Calculated properties

## scission of surface-bound C2H5 into surface-bound CH3 and CH2 on Pt(111)
r2SCAN+rVV10//rev-vdW-DF2 results
remark: the same calculation in rev-vdW-DF2 missed its lab check
intrinsic activation energy of the surface step, from the adsorbed reactant: 1.62 eV

## the reaction AlH2I* → AlH2* + I* on Al-terminated Al3Ta(110)
rev-vdW-DF2 results
remark: this method missed its lab check
intrinsic activation energy of the surface step, from the adsorbed reactant: 0.49 eV
energy of the activated complex relative to the reactant in the gas phase: -1.79 eV

## the reaction C2H4* → 2 CH2* on Si/Ti-terminated C54-TiSi2(131) (axes a < b < c)
optB88-vdW//rev-vdW-DF2 results
remark: the same calculation in rev-vdW-DF2 missed its lab check
intrinsic activation energy of the surface step, from the adsorbed reactant: 1.38 eV
energy of the activated complex relative to the reactant in the gas phase: 0.07 eV

## elementary step Al(C2H5)2F* → Al(C2H5)F* + C2H5* on Al-terminated γ-phase TiAl(110)
r2SCAN+rVV10//rev-vdW-DF2 results
remark: the same calculation in rev-vdW-DF2 missed its lab check; the slab's lower magnetic state isn't used
intrinsic activation energy of the surface step, from the adsorbed reactant: 0.09 eV
energy of the activated complex relative to the reactant in the gas phase: -1.77 eV